vdW-DF2 run on alpha-KrF2, pressurized to 4 GPa (remark: doubtful) finished: m_h* (harmonic average over directions) = 2.423 m_0